compound & symmetry & system & theory & remark & mean high-frequency relative permittivity & mean long-wavelength refractive index \\
\hline
double perovskite Ba$_2$UZnO$_6$ & - & (001)-plane biaxial strain: +3% & EV93 & - & 4.621 & 2.150 \\
Ag2SbOF5 & Imm2 & - & PBEsol & doubtful & 2.644 & 1.626 \\
Mg3 Se2 Te1 & Immm & - & PBEsol & doubtful & 7.460 & 2.731 \\
LiTlO & P63mc & - & r2SCAN & - & 6.543 & 2.558 \\